Computed values

monoclinic hafnia (space group P2₁/c, #14), carbon-for-oxygen substitution (C_O), charge -2, on the O site with 4 Hf at 2.14 to 2.25 Å, atom: Hf with 6 O at 2.08 to 2.31 Å and 1 C at 2.10 Å, 2.1 Å from the defect / r2SCAN ΔSCF (remark: such values missed their lab check, which had only other elements; the frozen core may make Hf's shifts 10 to 20% too large) / core-level Hf 4f binding-energy shift (relative to the perfect crystal) -1.48 eV / initial-state part of the Hf 4f shift (relative to the perfect crystal) -1.14 eV / final-state (screening) part of the Hf 4f shift (relative to the perfect crystal) -0.34 eV